DFT-LDA gives SrBiSbSnO6 (R3) (remark: doubtful: it includes the strain energy of another functional's geometry) a mixing energy relative to SrBi2SnO6 and SrSb2SnO6 in the R3 structure of 18.36 meV per atom.